trigonal Sc2SeO6 in P321, no. 150 by r2SCAN + SOC => SOC-induced valence-band spin splitting 0.00 meV, spin-orbit-induced spin splitting in the conduction band 0.00 meV
C11H11NO2 in P21/m by r2SCAN + SOC => SOC-induced valence-band spin splitting 0.00 meV, linear-in-k valence-band spin-splitting parameter 0.00 eV Å, spin-orbit-induced spin splitting in the conduction band 0.00 meV, conduction band spin splitting parameter αc 0.00 eV Å
WO3 in Pbcm by r2SCAN + SOC => SOC-induced valence-band spin splitting 0.00 meV, linear-in-k valence-band spin-splitting parameter 0.00 eV Å, spin-orbit-induced spin splitting in the conduction band 0.00 meV, conduction band spin splitting parameter αc 0.00 eV Å
trigonal Cr2LiRb3O8 in P-3m1, no. 164 by r2SCAN + SOC => SOC-induced valence-band spin splitting 0.00 meV, linear-in-k valence-band spin-splitting parameter 0.00 eV Å, spin-orbit-induced spin splitting in the conduction band 0.00 meV, conduction band spin splitting parameter αc 0.00 eV Å